First-principles data

InTeS (space group P2<sub>1</sub>/c) by r2SCAN+rVV10 => calculated Kane energy at the minimum direct band gap 0.04 eV